[transition-state theory on PBE0-D3(BJ) on r²SCAN+rVV10 geometries] non-crystalline InGaZnO4, one H2O molecule (remark: not checked against measurements; a learned potential made the glass; for the intact gas, which may also react with the glass; may be too low, as a cell with no path isn't counted; uncertain by an order of magnitude or more; a real film may be far more permeable; in some cells the gas reacts beyond the saddle): log10 of the permeability in mol/(m s Pa) (dilute gas, 25 °C, median from one cell) = -62.9, log10 of the permeability in mol/(m s Pa) (dilute gas, 200 °C, median from one cell) = -45.6, log10 of the permeability in mol/(m s Pa) (dilute gas, 400 °C, median from one cell) = -36.9
[ωB97M-V//PBE0-D3(BJ)] gas-phase reaction In(NHMe)3 → In(NHMe)2 + NHMe (remark: not checked against measurements): bond dissociation enthalpy at 298 K = 262.4 kJ/mol, Gibbs energy of reaction at 298 K and 1 bar = 210 kJ/mol, Gibbs energy of reaction at 500 K and 1 bar = 173 kJ/mol, Gibbs energy of reaction at 700 K and 1 bar = 135 kJ/mol
[r²SCAN on r²SCAN+rVV10 geometries] clean (100) surface of MgO, C atom (bonded to 2 C and N) of intact adsorbed aniline, coverage 0.71 per nm²: Bader charge of C (ground state) = 0.31 e, Bader charge of C (with the core hole, counting its charge) = -0.83 e, adsorbate's gain of Bader electrons with the core hole (which overstates the charge transfer) = 0.13
[r²SCAN+rVV10] perovskite SrTiO3 (1 V_Sr + 2 H_i, 4-f.u. supercell), lowest arrangement found, stress-free, space group Cm (remark: not checked against measurements): mean bond length of Sr = 2.672 Å, shortest bond of Sr = 2.498 Å, effective coordination number of Sr = 10.1, largest displacement of Sr from its ideal site = 0.19 Å, mean bond length of Ti = 1.929 Å, shortest bond of Ti = 1.827 Å
[HSE06 on r²SCAN geometries] amorphous 10:1:1 indium-gallium-zinc oxide, O atom (bonded to 3 In; 3.70 Å from the defect) at an O vacancy holding two H (charge +2; as one H on metal and a hydroxyl; the missing O was bonded to 2 In, 1 Ga and 1 Zn; nearest metals In at 2.1 Å, Zn at 2.2 Å, In at 2.2 Å, Ga at 2.4 Å and Ga at 3.7 Å) (remark: such values missed their lab check; a learned potential made the glass): quadrupole coupling C_Q of ¹⁷O = 6.19 MHz
[ωB97M-V/C-PCM//B3LYP-D4] Si–O bond cleavage in Si(OSiH3)(OH)2-OSiH3 (SiO2 cluster model) by HO2⁻ in aqueous solution with the anion's O–O bond left intact, 3 further explicit waters, etchant at 1 mol/L, associative path (remark: this method missed its lab check): Gibbs energy barrier at 25 °C (largest rise from the reactants or any minimum reached first) = 60.1 kJ/mol, log10 of the Eyring rate per bond in s⁻¹ (25 °C, 1 mol/L of etchant) = 2.3
[r²SCAN with HSE06 band edges + a polaron self-interaction correction] ordered Hf0.5Zr0.5O2 (Cmmm), Er at the Hf position, in the growth that favours it most, with chemical potentials relative to the elements of -8.1 eV for Er and -9.21 eV for Hf (remark: the host itself is unstable; the chemical potentials are unsure; the guest's 4f shell is frozen; not checked against measurements): formation energy with Fermi level at valence band top (charge 0) = 1.92 eV
[PBE0-D3(BJ)/SMD//B3LYP-D4 with no outer waters] aqueous conversion of [Hf(O2)(OH)4(H2O)]²⁻ (distorted pentagonal bipyramidal, singlet, ligand bound by 2 O) to [Hf(O2)(OH)4]²⁻ (trigonal prismatic, singlet, ligand bound by 2 O), balanced by liquid water; ligand, in any protonation state: peroxide (remark: not checked against measurements): standard Gibbs energy change at 25 °C = -12.3 kJ/mol
[rev-vdW-DF2//PBE0-D3(BJ)] gas-phase reaction Al(C2H5)2Cp → AlH(C2H5)Cp + C2H4 (remark: the same calculation in ωB97M-V missed its lab check on main-group barriers): activation enthalpy at 298 K (one step) = 132.2 kJ/mol
[transition-state theory on r²SCAN+rVV10] methylated a-SiO2 representing SiOCH, with surface densities of 2.8 nm⁻² for Si-CH3 and 1.4 nm⁻² for OH, benzoic acid adsorbed, 1.45 nm² cell (remark: not checked against measurements; one patch of a glass that a learned potential made; the slab may have a lower form): Arrhenius activation energy of molecular desorption (250 °C) = 0.79 eV, log10 of the prefactor of molecular desorption in s⁻¹ (250 °C) = 18.0, log10 of the rate constant of molecular desorption in s⁻¹ (150 °C) = 8.6, log10 of the rate constant of molecular desorption in s⁻¹ (250 °C) = 10.4, log10 of the rate constant of molecular desorption in s⁻¹ (350 °C) = 11.6, log10 of the rate constant of molecular desorption in s⁻¹ (450 °C) = 12.5
[r2SCAN] amorphous Ga-Zn oxide (Ga:Zn = 1:2), O atom (bonded to 2 Ga and 1 Zn; 1.95 Å from the defect) at interstitial H (charge -1; as a hydroxyl; nearest metals Zn at 2.5 Å, Zn at 2.7 Å, Zn at 2.8 Å, Ga at 2.9 Å and Ga at 3.0 Å) (remark: not checked against measurements; a learned potential made the glass; it may ionize in a larger cell; metals trap two of the electrons, and in HSE06 such forms are almost never as stable as charge +1; without the cell's charged background, about 0.2 eV higher per unit of positive charge; with the core hole its sign may differ): initial-state O 1s binding-energy shift (relative to its element's mean in the defect-free film) = -0.01 eV, initial-state O 1s binding-energy shift (relative to the same atom without the defect) = 0.15 eV
[r²SCAN+rVV10 + SOC] a vacancy of S in free-standing monolayer SnS (puckered) (remark: an unsure charge correction; such values missed their lab check): transition level above valence band (+2/+1) = 0.41 eV, transition level below conduction band (+2/+1) = 1.38 eV, transition level relative to the vacuum level (+2/+1) = -4.55 eV, transition level above valence band (-1/-2) = 1.75 eV, transition level below conduction band (-1/-2) = 0.03 eV, transition level relative to the vacuum level (-1/-2) = -3.21 eV
[LAK] ScNiSn (P-62m), r2SCAN structure: ballistic conductance per area (across the (0001) plane) = 0.524 ×10¹⁵ S/m², ballistic conductance per area (across the (10-10) plane) = 0.0794 ×10¹⁵ S/m², ballistic conductance per area (across the (11-20) plane) = 0.0770 ×10¹⁵ S/m², ballistic conductance per area (across the (10-11) plane) = 0.456 ×10¹⁵ S/m²
[DLPNO-CCSD(T)/CBS//B3LYP-D4 plus ωB97M-V/SMD solvation with no outer waters] formation of [Ag(C5H7O2)(H2O)] and 4 H2O from [Ag(H2O)5]⁺ and C5H7O2⁻ in aqueous solution, ligand, in any protonation state: acetylacetonate (remark: the same calculation in ωB97M-V/SMD missed its lab check; the method's mean absolute error on like measurements is 9.5 log units; a structure keeps a stray imaginary mode): log10 of the binding constant at 25 °C = 13.0
[r²SCAN+rVV10] monoclinic (P21/c) ZrO2 with La on 6.25% of the cation sites and compensating vacancies on 1.56% of the O sites, clamped to the polar phase's (111) plane at +3% biaxial strain, in its own lowest orientation, one quasi-random Zr30La2O63 cell: mean Bader charge of La = 2.14 e, mean Bader charge of Zr = 2.67 e, mean Bader charge of O = -1.34 e
[ωB97M-V/SMD//B3LYP-D4 with no outer waters] aqueous-phase transformation of octahedral [MgF(H2O)5]⁺ (S = 0) into trigonal bipyramidal [MgF(H2O)4]⁺ (S = 0), balanced by liquid water (remark: not checked against measurements): standard Gibbs energy change at 25 °C = 9.4 kJ/mol
[ωB97M-V/SMD//B3LYP-D4] GeH2(GeH3)-H + H2O2 reaction (Ge–H oxidation, aqueous, Ge cluster model), 3 further explicit waters, etchant at 1 mol/L, one-step oxidation (remark: this method missed its lab check; the change with temperature is unreliable; B3LYP-D4 and ωB97M-V disagree, so the saddle may be misplaced; probably too high, as this functional overestimates saddles with a long O-O bond; ωB97M-V's barriers for Ge and SiGe are far above those from measured etch rates): Gibbs energy barrier at 80 °C (largest rise from the reactants or any minimum reached first) = 177.4 kJ/mol, log10 of the Eyring rate per bond in s⁻¹ (80 °C, 1 mol/L of etchant) = -13.4
[r2SCAN] Al2O3 (R-3c), corundum-type structure, in hydrostatic tension: hydrostatic tensile stress (at 0.8% mean linear strain) = 5.86 GPa, hydrostatic tensile stress (at 2% mean linear strain) = 13.6 GPa, hydrostatic tensile stress (at 4% mean linear strain) = 24.0 GPa, hydrostatic tensile stress (at 6% mean linear strain) = 31.8 GPa, hydrostatic tensile stress (at 8% mean linear strain) = 37.5 GPa
[r²SCAN with HSE06 band edges] monoclinic ZrO2 (P21/c), Bi at the Zr position (remark: such peaks were too low in GaN; this method missed its lab check on levels): emission peak if radiative (electron capture at charge +1) = 2.25 eV
[r²SCAN+rVV10 with PBEsol's Born charges and ε∞] rutile TiO2 with 2 Ga for Ti and 1 O vacancy in 8 formula units, lowest arrangement found, (101) film clamped to the lattice of MoO2, space group P1, the ideal rutile cell's axes, single domain at 0 K and fixed strain (remark: this method missed its lab check; for one orientation of the dopants; undoped rutile TiO2 comes out much too soft): mean static permittivity = 76.1, static permittivity normal to the film = 48.9, static permittivity along a = 59.6, static permittivity along b = 116, static permittivity along c = 53.0
[r2SCAN] amorphous indium-zinc oxide (1:1 In:Zn), O atom (bonded to 3 In and 1 Zn; 2.96 Å from the defect) at an O vacancy holding one H (charge -1; as H on metal; the missing O was bonded to 2 In and 1 Zn; nearest metals In at 1.9 Å, Zn at 2.1 Å, In at 2.2 Å, In at 3.2 Å and Zn at 3.6 Å) (remark: such values missed their lab check; a learned potential made the glass; the structure isn't a minimum in HSE06; it may ionize in a larger cell; metals trap two of the electrons, and in HSE06 such forms are almost never as stable as charge +1): quadrupole coupling C_Q of ¹⁷O = 1.83 MHz, field-gradient asymmetry η = 0.83
[HSE06] defect complex V_O + 2 F near the heterointerface of an amorphous Al2O3 film on amorphous In3GaZn2O8, 5.2 Å into the amorphous Al2O3 from interface 1 (remark: one site in one model; a nearby site is lower; a lower state of another sort isn't counted; a lower structure may be missing; not checked against measurements): binding energy (positive if bound) relative to 2 free F atoms (Fermi level at the VBM of amorphous In3GaZn2O8) = 4.84 eV, binding energy (positive if bound) relative to 2 free F atoms (Fermi level at mid-gap of amorphous In3GaZn2O8) = 7.10 eV, binding energy (positive if bound) relative to 2 free F atoms (Fermi level at the CBM of amorphous In3GaZn2O8) = 9.36 eV
[r²SCAN+rVV10] CuCl2(001), ligand transfer Cl* + H(Me2amd) → Me2amd* + HCl (Me2amd = N,N'-dimethylacetamidinate), which hands Me2amd to a top Cu atom (originally bonded to 4 Cl), 1.67 nm² cell (remark: this method missed its lab check on barriers; a higher saddle may lie on the way; a lower magnetic state may exist; a lower path may exist; a surface atom is also pulled from its site; its electronic state is in doubt; the saddle may be that of another motion): activation barrier (from the adsorbed state) = 2.13 eV, transition-state energy (relative to the separated reactants) = 1.46 eV, reverse barrier (from the adsorbed products) = 0.04 eV
[PBE0-D3(BJ)] gas-phase reaction CrCp(CO)2(NO) → CrCp(CO)(NO) + CO (remark: this method missed its lab check; a ground state's spin is unsure): bond dissociation enthalpy at 298 K = 149.1 kJ/mol, reaction entropy at 298 K and 1 bar = 176 J/(mol K)
[B2GP-PLYP-D3(BJ)//ωB97X-D3(BJ)] gas-phase dissociation i-C3F7I → CF3CICF3 + F, parent molecule: heptafluoro-2-iodopropane (remark: not checked against measurements): bond dissociation energy at 0 K = 4.32 eV
[r²SCAN with semicore states] amorphous In-Ga-Zn oxide (In:Ga:Zn = 5:1:6), O atom (bonded to 2 In and 2 Zn at 1.98 to 2.17 Å), defect-free, quenched sample 3 (remark: such values missed their lab check; a learned potential made the glass): quadrupole coupling C_Q of ¹⁷O = -2.14 MHz
[DD-r²SCAN] 4H-SiC (P63mc), Cl at the C position, on the hexagonal site of C, net spin 0 μB at charge +1 and 1 μB at charge 0 (remark: the spin is unsure; a lower electronic state was found; such values missed their lab check): vertical emission energy if radiative (electron capture at charge +1) = 0.26 eV, vertical photoionization energy (electron release from charge 0) = 1.69 eV, vertical emission energy if radiative (hole capture at charge 0) = 1.81 eV, vertical photoionization energy (hole release from charge +1) = 3.25 eV
[HSE06] La-substituted wurtzite Al0.75Sc0.25N (4.17% cation-site substitution), stress-free, one quasi-random Al34Sc12La2N48 cell (remark: this method missed its lab check): computed band gap (counting any defect levels) = 4.27 eV
[r²SCAN+rVV10] bare silicon (001) surface with a 2×1 reconstruction, band of the symmetric Si-H stretch of SiH2 bonded to Si (one mode per cell) at the reacting site after the step Si2H6(g) → Si2H5* + H* (at the two atoms of one dimer (bare Si and bare Si)), 2.4 nm² cell (remark: not checked against measurements; this method's intensities are noisy on Si and Ge, and weak ones by twofold or more; the product may have lower forms): infrared intensity (per cell, field normal to the surface) = 3.6 km/mol
[r2SCAN] PtSn4-type IrSn4, r2SCAN structure, axes c < a < b: ballistic conductance per area (across the (111) plane) = 0.405 ×10¹⁵ S/m²
[ωB97M-V//PBE0-D3(BJ)] gas-phase reaction VO(OiPr)3 → VO(OiPr)2 + OiPr (remark: not checked against measurements; unsure, as CCSD(T) disagrees): bond dissociation enthalpy at 298 K = 344.9 kJ/mol, Gibbs energy of reaction at 298 K and 1 bar = 273 kJ/mol, Gibbs energy of reaction at 500 K and 1 bar = 223 kJ/mol, Gibbs energy of reaction at 700 K and 1 bar = 174 kJ/mol
[PBE0-D3(BJ)/SMD//B3LYP-D4 with no outer waters and a literature proton hydration energy] aqueous half-reaction [Cu(C4H5NO4)(H2O)3] + e⁻ ⇌ [Cu(C4H5NO4)(H2O)]⁻ + 2 H2O, ligand, in any protonation state: iminodiacetate (remark: the same calculation in ωB97M-V/SMD missed its lab check; the method's mean absolute error on like measurements is 0.38 V): standard reduction potential vs SHE = -0.37 V